Calculated properties

crystal, system, theory, remark, tail tilt ⟨θ⟩ from the surface normal [deg]
bare wurtzite ZnO(10-10), "ordered monolayer of the amine C4H11N (R-NH2 → RNH2*, R = butyl), 3.98 molecules per nm², 2 per cell", rev-vdW-DF2, this kind of calculation missed its lab check; such tilts were far too large, 56
adsorbate-free rutile-type TiO₂(110), "ordered monolayer of the thiol C11H25NS (R-SH → RS* + H*, R = 11-aminoundecyl, H* on a surface anion), 3.49 molecules per nm², 2 per cell", rev-vdW-DF2, "this kind of calculation missed its lab check; sensitive to the slab's thickness; such tilts were far too large; protons moved, so the layer isn't quite the equation's product", 55.5